First-principles data

SnO$_{2}$:I (P42/mnm, 3.12% of the O sublattice, [I] = 1.7×10²¹ cm⁻³) (periodic array of neutral dopants, at the undoped r2SCAN lattice, site symmetry m, no spin-orbit coupling) was studied in LAK on r2SCAN geometries (remark: the same calculation in HSE06 missed its lab check; the host is distorted throughout the cell; another form is close in energy, and other methods may prefer it), where its calculated dopant-induced band-gap change ΔE$_{g}$ between host-derived band edges equals 0.262 eV.

Within TASK on r2SCAN geometries, α-Ga2O3 (R-3c) with Ge on 6.25% of the Ga sites (2.6×10²¹ cm⁻³) (periodic array of neutral dopants, at the undoped r2SCAN lattice, no spin-orbit coupling) (remark: the same calculation in HSE06 missed its lab check) is found to have a calculated dopant-induced band-gap change ΔE$_{g}$ between host-derived band edges of -0.252 eV.

Within r2SCAN, α-Ga$_{2}$O$_{3}$ (R-3c) with 1.56 at.% of the Ga sublattice occupied by Ge (6.5×10^20 cm^-3) (periodic array of neutral dopants, at the undoped r2SCAN lattice, no spin-orbit coupling) (remark: the same calculation in HSE06 missed its lab check) is found to have a calculated dopant-induced band-gap change ΔE$_{g}$ between host-derived band edges of -0.055 eV.

AlAs:C (F-43m, N_C = 6.8×10²⁰ cm⁻³, 3.12% of Al sites) (periodic array of neutral dopants, at the undoped r2SCAN lattice, no spin-orbit coupling) was studied in TASK on r2SCAN geometries (remark: not checked against measurements), where its calculated dopant-induced band-gap change ΔE$_{g}$ between host-derived band edges equals -0.061 eV.

Within TASK on r2SCAN geometries, cubic SrTiO$_{3}$ (Pm-3m) with Sb/(Sb+Ti) = 3.7% (6.2×10²⁰ cm⁻³) (periodic array of neutral dopants, at the undoped r2SCAN lattice, no spin-orbit coupling) (remark: the same calculation in HSE06 missed its lab check; forms that distort the whole host were lower) is found to have a calculated dopant-induced band-gap change ΔE$_{g}$ between host-derived band edges of 0.117 eV.

Within LAK on r2SCAN geometries, InAlP$_{2}$:Si (space group P-4m2) with Si substituting 1.56% of P, [Si_P] = 3.4×10²⁰ cm⁻³ (ordered alloy, periodic array of neutral dopants, at the undoped r2SCAN lattice, no spin-orbit coupling) (remark: not checked against measurements; other states lie between the host-like edges) is found to have a calculated dopant-induced band-gap change ΔE$_{g}$ between host-derived band edges of -0.026 eV.

Within r2SCAN on r2SCAN+rVV10 geometries, S-site-doped 2H-WS$_{2}$ (P63/mmc) with an atomic ratio Se/(S + Se) of 2.08% (7.7×10²⁰ cm⁻³) (bulk layered crystal, periodic array of neutral dopants, at the undoped r2SCAN+rVV10 lattice, no spin-orbit coupling) (remark: the same calculation in HSE06 missed its lab check) is found to have a calculated dopant-induced band-gap change ΔE$_{g}$ between host-derived band edges of -0.008 eV.

Within TASK on r2SCAN geometries, InAs:Hg (F-43m, N_Hg = 2.8×10²⁰ cm⁻³, 1.56% of In sites) (periodic array of neutral dopants, at the undoped r2SCAN+rVV10 lattice, no spin-orbit coupling) (remark: the same calculation in HSE06 missed its lab check) is found to have a calculated dopant-induced band-gap change ΔE$_{g}$ between host-derived band edges of -0.058 eV.

crystalline BP (F-43m) containing 3.12 Se_P impurities per hundred P sites (1.3×10²¹ cm⁻³) (periodic array of neutral dopants, at the undoped r2SCAN lattice, no spin-orbit coupling) was studied in r2SCAN (remark: the same calculation in HSE06 missed its lab check), where its calculated dopant-induced band-gap change ΔE$_{g}$ between host-derived band edges equals -0.015 eV.

hexagonal GaN (P63mc) with Cl substituting for 2.78% of the N atoms (1.2×10²¹ cm⁻³) (periodic array of neutral dopants, at the undoped r2SCAN lattice, no spin-orbit coupling) was studied in TASK on r2SCAN geometries (remark: the same calculation in HSE06 missed its lab check), where its calculated dopant-induced band-gap change ΔE$_{g}$ between host-derived band edges equals -0.098 eV.

Within LAK on r2SCAN geometries, InAlP2 (P-4m2) with Ge on 12.5% of the In sites (1.4×10²¹ cm⁻³) (ordered alloy, periodic array of neutral dopants, at the undoped r2SCAN lattice, no spin-orbit coupling) (remark: not checked against measurements) is found to have a calculated dopant-induced band-gap change ΔE$_{g}$ between host-derived band edges of -0.050 eV.

Mg-substituted GaAlAs$_{2}$ (P-4m2, 12.5% of the Al sublattice, dopant concentration 1.4×10²¹ cm⁻³) (ordered alloy, periodic array of neutral dopants, at the undoped r2SCAN lattice, no spin-orbit coupling) was studied in HSE06 on r2SCAN geometries (remark: this method missed its lab check), where its calculated dopant-induced band-gap change ΔE$_{g}$ between host-derived band edges equals -0.058 eV.

Within LAK on r2SCAN geometries, Zn-substituted InAlP$_{2}$ (P-4m2, 12.5% of the Al sublattice, dopant concentration 1.4×10²¹ cm⁻³) (ordered alloy, periodic array of neutral dopants, at the undoped r2SCAN lattice, no spin-orbit coupling) (remark: the same calculation in HSE06 missed its lab check) is found to have a calculated dopant-induced band-gap change ΔE$_{g}$ between host-derived band edges of -0.014 eV.

Si3Ge (P-4m2) with Al on 0.521% of the Si sites (1.9×10²⁰ cm⁻³) (ordered alloy, periodic array of neutral dopants, site beside 2 Si and 2 Ge, at the undoped r2SCAN lattice, site symmetry mm2, no spin-orbit coupling) was studied in TASK on r2SCAN geometries (remark: the same calculation in HSE06 missed its lab check; another form is close in energy, and other methods may prefer it), where its calculated dopant-induced band-gap change ΔE$_{g}$ between host-derived band edges equals -0.031 eV.

In-site-doped In$_{2}$O$_{3}$ (Ia-3) with [Te]/([Te] + [In]) = 3.12% (9.5×10²⁰ cm⁻³) (periodic array of neutral dopants, site beside 6 O, at the undoped r2SCAN lattice, site symmetry 3, no spin-orbit coupling) was studied in HSE06 on r2SCAN geometries (remark: this method missed its lab check; another form is close in energy, and other methods may prefer it), where its calculated dopant-induced band-gap change ΔE$_{g}$ between host-derived band edges equals 0.285 eV.

Within TASK on r2SCAN+rVV10 geometries, the 2H polytype of MoTe$_{2}$ (P63/mmc) with nitrogen replacing 6.25% of the tellurium (1.6×10²¹ dopant atoms per cm³) (bulk layered crystal, periodic array of neutral dopants, at the undoped r2SCAN+rVV10 lattice, no spin-orbit coupling) (remark: not checked against measurements) is found to have a calculated dopant-induced band-gap change ΔE$_{g}$ between host-derived band edges of 0.465 eV.

SnO2 (P42/mnm) with As on 2.08% of the Sn sites (5.7×10²⁰ cm⁻³) (periodic array of neutral dopants, at the undoped r2SCAN lattice, no spin-orbit coupling) was studied in TASK on r2SCAN geometries (remark: the same calculation in HSE06 missed its lab check), where its calculated dopant-induced band-gap change ΔE$_{g}$ between host-derived band edges equals -0.216 eV.

La-substituted cubic SrTiO$_{3}$ (Pm-3m) ([La] = 2.1×10²¹ cm⁻³, 12.5% of Sr sites) (periodic array of neutral dopants, at the undoped r2SCAN lattice, no spin-orbit coupling) was studied in HSE06 on r2SCAN geometries (remark: this method missed its lab check; forms that distort the whole host were lower), where its calculated dopant-induced band-gap change ΔE$_{g}$ between host-derived band edges equals 0.173 eV.

Within HSE06 on r2SCAN geometries, AlP:S (F-43m, N_S = 3.8×10²⁰ cm⁻³, 1.56% of P sites) (periodic array of neutral dopants, at the undoped r2SCAN lattice, no spin-orbit coupling) (remark: this method missed its lab check) is found to have a calculated dopant-induced band-gap change ΔE$_{g}$ between host-derived band edges of -0.022 eV.

GaN (P63mc) with Sn on 6.25% of the N sites (2.7×10²¹ cm⁻³) (periodic array of neutral dopants, at the undoped r2SCAN lattice, no spin-orbit coupling) was studied in TASK on r2SCAN geometries (remark: not checked against measurements), where its calculated dopant-induced band-gap change ΔE$_{g}$ between host-derived band edges equals -0.023 eV.

Within LAK on r2SCAN geometries, InAlP2 (P-4m2) with Si on 6.25% of the In sites (6.8×10²⁰ cm⁻³) (ordered alloy, periodic array of neutral dopants, at the undoped r2SCAN lattice, no spin-orbit coupling) (remark: the same calculation in HSE06 missed its lab check) is found to have a calculated dopant-induced band-gap change ΔE$_{g}$ between host-derived band edges of -0.037 eV.

Within LAK on r2SCAN geometries, GaN (P63mc) with In on 1.39% of the Ga sites (6.1×10²⁰ cm⁻³) (periodic array of neutral dopants, at the undoped r2SCAN lattice, no spin-orbit coupling) (remark: the same calculation in HSE06 missed its lab check) is found to have a calculated dopant-induced band-gap change ΔE$_{g}$ between host-derived band edges of -0.023 eV.

Within TASK on r2SCAN geometries, hexagonal AlN (P63mc) with Si substituting for 2.78% of the Al atoms (1.3×10²¹ cm⁻³) (periodic array of neutral dopants, at the undoped r2SCAN lattice, site symmetry m, no spin-orbit coupling) (remark: not checked against measurements; another form is close in energy, and other methods may prefer it; other states lie between the host-like edges) is found to have a calculated dopant-induced band-gap change ΔE$_{g}$ between host-derived band edges of -0.012 eV.

InAs (F-43m) with F on 3.12% of the As sites (5.6×10²⁰ cm⁻³) (periodic array of neutral dopants, at the undoped r2SCAN+rVV10 lattice, site symmetry mm2, no spin-orbit coupling) was studied in r2SCAN (remark: not checked against measurements), where its calculated dopant-induced band-gap change ΔE$_{g}$ between host-derived band edges equals 0.406 eV.

Within r2SCAN, Zn$_{2}$SnO$_{4}$ (P$_{4122}$) containing 7.7×10²⁰ cm⁻³ substitutional Si on Sn sites (6.25% site fraction) (periodic array of neutral dopants, at the undoped r2SCAN lattice, no spin-orbit coupling) (remark: the same calculation in HSE06 missed its lab check; other states lie between the host-like edges) is found to have a calculated dopant-induced band-gap change ΔE$_{g}$ between host-derived band edges of -0.002 eV.

AlSb:Mg (F-43m, N_Mg = 2.7×10²⁰ cm⁻³, 1.56% of Al sites) (periodic array of neutral dopants, at the undoped r2SCAN+rVV10 lattice, no spin-orbit coupling) was studied in r2SCAN (remark: the same calculation in HSE06 missed its lab check), where its calculated dopant-induced band-gap change ΔE$_{g}$ between host-derived band edges equals -0.022 eV.

Within LAK on r2SCAN geometries, InGaZnO4 (R3m) with Sc on 11.1% of the Zn sites (1.4×10²¹ cm⁻³) (crystal with Ga and Zn in separate layers, periodic array of neutral dopants, at the undoped r2SCAN lattice, no spin-orbit coupling) (remark: the same calculation in HSE06 missed its lab check) is found to have a calculated dopant-induced band-gap change ΔE$_{g}$ between host-derived band edges of 0.191 eV.

cubic ZnS (F-43m) with Cl on 6.25% of the S sites (1.6×10²¹ cm⁻³) (periodic array of neutral dopants, at the undoped r2SCAN lattice, no spin-orbit coupling) was studied in r2SCAN (remark: the same calculation in HSE06 missed its lab check), where its calculated dopant-induced band-gap change ΔE$_{g}$ between host-derived band edges equals -0.040 eV.

γ-InSe:As (R3m) with 3.12% of Se replaced by As (5.3 × 10^20 cm^-3) (bulk layered crystal, periodic array of neutral dopants, site beside 3 In (in its layer's lower half, along z), at the undoped r2SCAN+rVV10 lattice, site symmetry 3m, no spin-orbit coupling) was studied in HSE06 on r2SCAN+rVV10 geometries (remark: this method missed its lab check; another form is close in energy, and other methods may prefer it), where its calculated dopant-induced band-gap change ΔE$_{g}$ between host-derived band edges equals -0.149 eV.

Within r2SCAN, cubic ZnS (F-43m) with Al/(Al+Zn) = 1.56% (4.0×10²⁰ cm⁻³) (periodic array of neutral dopants, at the undoped r2SCAN lattice, no spin-orbit coupling) (remark: the same calculation in HSE06 missed its lab check) is found to have a calculated dopant-induced band-gap change ΔE$_{g}$ between host-derived band edges of -0.012 eV.

C-substituted InAlP$_{2}$ (P-4m2, 12.5% of the In sublattice, dopant concentration 1.4×10²¹ cm⁻³) (ordered alloy, periodic array of neutral dopants, at the undoped r2SCAN lattice, site symmetry m, no spin-orbit coupling) was studied in LAK on r2SCAN geometries (remark: not checked against measurements; another form is close in energy, and other methods may prefer it; other states lie between the host-like edges), where its calculated dopant-induced band-gap change ΔE$_{g}$ between host-derived band edges equals -0.079 eV.

Within TASK on r2SCAN geometries, Pb-doped Ge (Fd-3m, 3.4×10²⁰ cm⁻³, 0.781 at.% substitutional Pb) (periodic array of neutral dopants, at the undoped r2SCAN lattice, no spin-orbit coupling, conduction band edge taken at L) (remark: the same calculation in HSE06 missed its lab check; other states lie between the host-like edges; the band edge that is followed isn't the host's outermost in this method) is found to have a calculated dopant-induced band-gap change ΔE$_{g}$ between host-derived band edges of -0.026 eV.